DFT results

With GGA-PBEsol, we obtain for Pb3Bi (Pm-3m) (mu star: 0.09) a superconducting temperature by Allen and Dynes's formula with spin-orbit coupling of 8.9 K and an ω_log (with SOC) of 4.4 meV.